Simulation summary

Within PBEsol, Ta3MoN4(110) surface (space group P2/m) (12.5-Å-thick slab) is found to have a mean distance to the closest neighbouring atom of 2.153 angstrom, a distance between the top and bottom atomic planes of the slab of 11.26 angstrom and a shortest nearest-neighbor distance of 2.076 angstrom.
Within r2SCAN, Ta2NbRu2Cu(110) surface (space group P4mm) (8.5-Å-thick slab) is found to have a mean distance to the closest neighbouring atom of 2.577 angstrom, a distance between the top and bottom atomic planes of the slab of 6.873 angstrom and a shortest nearest-neighbor distance of 2.506 angstrom.
ordered Cd0.25Zn0.75O(100) surface (space group I-42m) (9.4-Å-thick slab) was studied in r2SCAN, where its mean distance to the closest neighbouring atom equals 1.924 angstrom, its distance between the top and bottom atomic planes of the slab equals 9.091 angstrom and its shortest nearest-neighbor distance equals 1.795 angstrom.
ordered Mg0.5Hg0.25Zn0.25Te(11-20) surface (space group P3m1) (9.0-Å-thick slab) was studied in r2SCAN, where its mean distance to the closest neighbouring atom equals 2.704 angstrom, its distance between the top and bottom atomic planes of the slab equals 7.485 angstrom and its shortest nearest-neighbor distance equals 2.572 angstrom.
The (11-20) surface of YScAsTe (space group R3m) (8.0 Å film) was studied in r2SCAN, where its mean distance to the closest neighbouring atom equals 2.706 angstrom, its distance between the top and bottom atomic planes of the slab equals 6.556 angstrom and its shortest nearest-neighbor distance equals 2.541 angstrom.
Within r²SCAN+D3(BJ), a sheet of NbV3Te8 (space group R-3m) (2 layers) is found to have a mean distance to the closest neighbouring atom of 2.709 angstrom, a thickness between the outermost atoms of 10.50 angstrom and a mean layer spacing of 6.891 angstrom.
Within r2SCAN, Ni6Zn2N(111) surface (space group Fm-3m) (8.3-Å-thick slab) is found to have a mean distance to the closest neighbouring atom of 2.001 angstrom, a distance between the top and bottom atomic planes of the slab of 6.614 angstrom and a shortest nearest-neighbor distance of 1.823 angstrom.
Within PBEsol, ZrTi4Co(110) surface (space group P4/mmm) (8.3-Å-thick slab) is found to have a mean distance to the closest neighbouring atom of 2.602 angstrom, a distance between the top and bottom atomic planes of the slab of 6.505 angstrom and a shortest nearest-neighbor distance of 2.396 angstrom.
Within r2SCAN, the (110) surface of TaNb9 (space group P4/mmm) (4.6 Å film) is found to have a mean distance to the closest neighbouring atom of 2.694 angstrom, a distance between the top and bottom atomic planes of the slab of 2.288 angstrom and a shortest nearest-neighbor distance of 2.687 angstrom.
Within PBEsol, a (001) thin film of ordered Mg0.2Cd0.8O (thickness ~9 Å, Ca replacing the outermost Cd atoms) is found to have a mean distance to the closest neighbouring atom of 2.217 angstrom, a thickness between the outermost atoms of 6.899 angstrom and a d_NN between a substituted site and the rest of the film of 2.288 angstrom.
Within r2SCAN, ScAgTe2O8(010) surface (space group Cmmm) (10.7-Å-thick slab) is found to have a mean distance to the closest neighbouring atom of 1.975 angstrom, a distance between the top and bottom atomic planes of the slab of 9.771 angstrom and a shortest nearest-neighbor distance of 1.859 angstrom.
Ti4AlSiC2(11-20) surface (space group P-6m2) (4.5-Å-thick slab) was studied in r2SCAN, where its mean distance to the closest neighbouring atom equals 2.176 angstrom, its distance between the top and bottom atomic planes of the slab equals 2.941 angstrom and its shortest nearest-neighbor distance equals 1.993 angstrom.
Within PBEsol, IrCo(10-11) surface (space group P-3m1) (6.6-Å-thick slab) is found to have a mean distance to the closest neighbouring atom of 2.409 angstrom, a distance between the top and bottom atomic planes of the slab of 5.746 angstrom and a shortest nearest-neighbor distance of 2.274 angstrom.
Within r2SCAN, V8Mo4Cr(100) surface (space group C2/m) (8.5-Å-thick slab) is found to have a mean distance to the closest neighbouring atom of 2.454 angstrom, a distance between the top and bottom atomic planes of the slab of 7.617 angstrom and a shortest nearest-neighbor distance of 2.349 angstrom.
The (111) surface of UN2 (space group Fm-3m) (9.0 Å film) was studied in HSE06, where its mean distance to the closest neighbouring atom equals 2.253 angstrom, its distance between the top and bottom atomic planes of the slab equals 7.494 angstrom and its shortest nearest-neighbor distance equals 2.249 angstrom.
Within r2SCAN, Ti3TaMn2(110) surface (space group P4/mmm) (8.4-Å-thick slab) is found to have a mean distance to the closest neighbouring atom of 2.525 angstrom, a distance between the top and bottom atomic planes of the slab of 6.247 angstrom and a shortest nearest-neighbor distance of 2.446 angstrom.